r2SCAN+U+rVV10 gives orthorhombic Mo3N2Cl11 (Pca21) an electron effective mass m* of 23.00 m_e.

DFT-r2SCAN predicts that monoclinic Ge5Si11 (Cm) has an electron effective mass m* of 0.33 m_e.